First-principles data

HSEsol gives the In-Nb pair (In$_{Sn}$–Nb$_{Sn}$) in cassiterite (SnO$_{2}$) (in its lowest form at each charge) (remark: the supercell may bias an open shell's anisotropy; not checked against measurements) a lowest principal value of the elastic dipole (positive if it expands the crystal) (charge +1, Fermi level at the valence band top) of -1.7 eV, a middle principal value of the elastic dipole (positive if it expands the crystal) (charge +1, Fermi level at the valence band top) of 3.4 eV and a highest principal value of the elastic dipole (positive if it expands the crystal) (charge +1, Fermi level at the valence band top) of 9.4 eV.
RPBE predicts that the Sn-vacancy pair (Sn$_{Zr}$–V$_{Zr}$) in B1 ZrN (in the lowest form on its migration path) (remark: a rival form or path lies close; not checked against measurements) has a lowest principal value of the elastic dipole (positive if it expands the crystal) of 0.0 eV, a middle principal value of the elastic dipole (positive if it expands the crystal) of 0.4 eV and a highest principal value of the elastic dipole (positive if it expands the crystal) of 0.4 eV.
HSE predicts that the C-Sn pair (C$_{O}$–Sn$_{Si}$) in low quartz (SiO$_{2}$) (in its lowest form at each charge) (remark: the spin is unsure; not checked against measurements) has a lowest principal value of the elastic dipole (positive if it expands the crystal) (charge 0) of -0.3 eV, a middle principal value of the elastic dipole (positive if it expands the crystal) (charge 0) of 4.3 eV and a highest principal value of the elastic dipole (positive if it expands the crystal) (charge 0) of 9.6 eV.
DD-r2SCAN predicts that the F-Ge pair (F$_{C}$–Ge$_{Si}$) in 4H-SiC (in its lowest form at each charge) (remark: not checked against measurements) has a lowest principal value of the elastic dipole (positive if it expands the crystal) (charge +1, Fermi level at the valence band top) of -1.9 eV, a middle principal value of the elastic dipole (positive if it expands the crystal) (charge +1, Fermi level at the valence band top) of 9.3 eV and a highest principal value of the elastic dipole (positive if it expands the crystal) (charge +1, Fermi level at the valence band top) of 21.5 eV.
HSE gives the Li-S pair (Li$_{Al}$–S$_{N}$) in aluminum nitride (AlN) (in its lowest form at each charge) (remark: not checked against measurements) a lowest principal value of the elastic dipole (positive if it expands the crystal) (charge +1, Fermi level at the valence band top) of 15.9 eV, a middle principal value of the elastic dipole (positive if it expands the crystal) (charge +1, Fermi level at the valence band top) of 16.0 eV and a highest principal value of the elastic dipole (positive if it expands the crystal) (charge +1, Fermi level at the valence band top) of 20.3 eV.
r²SCAN predicts that a C-vacancy complex (C$_{Ge}$–V$_{Ge}$) in Ge (in its lowest form at each charge) (remark: the spin is unsure) has a lowest principal value of the elastic dipole (positive if it expands the crystal) (charge -1, Fermi level at the valence band top) of -18.7 eV, a middle principal value of the elastic dipole (positive if it expands the crystal) (charge -1, Fermi level at the valence band top) of -18.7 eV and a highest principal value of the elastic dipole (positive if it expands the crystal) (charge -1, Fermi level at the valence band top) of -4.9 eV.
HSE gives Ca on Hf's site next to S on O's site in monoclinic HfO2 (P21/c) (in its lowest form at each charge) (remark: not checked against measurements) a lowest principal value of the elastic dipole (positive if it expands the crystal) (charge +2, Fermi level at the valence band top) of 16.1 eV, a middle principal value of the elastic dipole (positive if it expands the crystal) (charge +2, Fermi level at the valence band top) of 19.9 eV and a highest principal value of the elastic dipole (positive if it expands the crystal) (charge +2, Fermi level at the valence band top) of 30.1 eV.
HSE predicts that the N-Se pair (N$_{Si}$–Se$_{Si}$) in Si (in its lowest form at each charge) has a lowest principal value of the elastic dipole (positive if it expands the crystal) (charge +1, Fermi level at the valence band top) of -18.2 eV, a middle principal value of the elastic dipole (positive if it expands the crystal) (charge +1, Fermi level at the valence band top) of -18.2 eV and a highest principal value of the elastic dipole (positive if it expands the crystal) (charge +1, Fermi level at the valence band top) of 5.8 eV.
DD-r2SCAN gives the Zr-Zr pair (Zr$_{Sc}$–Zr$_{Sc}$) in cubic Sc$_{2}$O$_{3}$ (Ia-3, cubic) (in its lowest form at each charge) (remark: the pair may not be bound; not checked against measurements) a lowest principal value of the elastic dipole (positive if it expands the crystal) (charge +2, Fermi level at the valence band top) of 4.8 eV, a middle principal value of the elastic dipole (positive if it expands the crystal) (charge +2, Fermi level at the valence band top) of 5.0 eV and a highest principal value of the elastic dipole (positive if it expands the crystal) (charge +2, Fermi level at the valence band top) of 5.4 eV.
HSE gives Hf on Si's site next to O on N's site in beta-Si3N4 (P63/m) (in its lowest form at each charge) (remark: not checked against measurements) a lowest principal value of the elastic dipole (positive if it expands the crystal) (charge +1, Fermi level at the valence band top) of 9.5 eV, a middle principal value of the elastic dipole (positive if it expands the crystal) (charge +1, Fermi level at the valence band top) of 18.6 eV and a highest principal value of the elastic dipole (positive if it expands the crystal) (charge +1, Fermi level at the valence band top) of 21.6 eV.
r²SCAN predicts that a W substitutional on Cd in cadmium telluride (CdTe) (in its lowest form at each charge) (remark: not checked against measurements) has a lowest principal value of the elastic dipole (positive if it expands the crystal) (charge 0) of -4.1 eV, a middle principal value of the elastic dipole (positive if it expands the crystal) (charge 0) of -0.4 eV and a highest principal value of the elastic dipole (positive if it expands the crystal) (charge 0) of -0.4 eV.
r²SCAN gives Pd on Nb's site next to a vacancy of Nb in Nb (Im-3m) (in the lowest form on its migration path) (remark: the same calculation in PBEsol missed its lab check) a lowest principal value of the elastic dipole (positive if it expands the crystal) of -13.2 eV, a middle principal value of the elastic dipole (positive if it expands the crystal) of -13.2 eV and a highest principal value of the elastic dipole (positive if it expands the crystal) of -11.2 eV.